* NiFeCo6 (Cmmm): PBEsol formation energy per atom 0.02 eV/atom
* Sr2TeCl2 (P-3m1): HSE06+D3(BJ) computed electronic band gap 3.85 eV
* ZnCd3S2Te2 (Pmm2): PBEsol (remark: without LO-TO splitting) highest-frequency Γ mode without LO–TO splitting 266 cm^-1
* Pd3Ni3Ag2AuSn6 (R3), -2% biaxial strain in the (10-10) plane: PBEsol N(E) within ~0.4 eV of EF 0.355 states/eV per atom, E_strained − E_unstrained 8.897 meV atom⁻¹, mean in-plane normal stress in the tension-positive convention -4.352 GPa
* Cu4Ag3Co (P2/m): SevenNet-0 (machine-learned potential) bulk elastic modulus 111 GPa
* BiHgBaNa (F-43m), +0.5% biaxial strain parallel to (111): MS2 computed electronic band gap 0.68 eV
* TaLaSr2O6 (C2/m), -3% (001) biaxial strain, out-of-plane dimension fixed: MACE-MPA-0 (machine-learned potential) E_strained − E_unstrained 23.70 meV atom⁻¹, mean in-plane normal stress in the tension-positive convention -8.632 GPa
* Nb3Si2 (P4/mbm), pressure: 15 GPa: PBEsol (remark: doubtful: the average over energy may be far from the value at the Fermi level itself, and can even change the other way) N(E) within ~0.2 eV of EF 0.681 states/eV per atom